Simulation summary

Compound & Symmetry & System & Theory & Remark & Result \\
\hline
beta-gallium oxide & - & vanadium atom occupying a gallium lattice site, on the 4i site with 6 O neighbours at a mean 2.00 Å & r2SCAN with HSE06 band edges & this method missed its lab check & highest stable defect charge state 2 e; lowest stable charge state q 0.00 e \\
Al₇BN₈ & Cm & titanium atom occupying a boron lattice site (Ti_{B}), an ordered alloy & DD-RSH-CAM & this method missed its lab check & highest stable defect charge state 1 e; lowest stable charge state q -1 e \\
GeAsSe & Pnna & nickel in an interstitial position (Niᵢ) & r2SCAN+rVV10 with HSE06 band edges & a lower state may be missing; a further charge may be stable; a charge may not be stable & highest stable defect charge state 2 e \\
B-tantalum pentoxide & C2/c & hydrogen atom occupying an oxygen lattice site (H_{O}), on the 8f site with 2 Ta neighbours at a mean 1.92 Å & DD-RSH-CAM & a further charge may be stable; this method missed its lab check & highest stable defect charge state 1 e; lowest stable charge state q 0.00 e \\